## Fe-Rh-Pt compound FeRhPt in Cmcm, No. 63
r²SCAN results
11 component of the elastic stiffness tensor in Voigt notation: 309 GPa
12 component of the elastic stiffness tensor in Voigt notation: 193 GPa
13 component of the elastic stiffness tensor in Voigt notation: 222 GPa
22 component of the elastic stiffness tensor in Voigt notation: 302 GPa
23 component of the elastic stiffness tensor in Voigt notation: 152 GPa
33 component of the elastic stiffness tensor in Voigt notation: 301 GPa

## cesium potassium calcium chloride CsK₂Ca₂Cl₇ in I4/mmm, No. 139
r2SCAN+rVV10 results
hole effective mass in the ab plane: 5.6 m_e
m_h* (∥ c): 6.1 m_e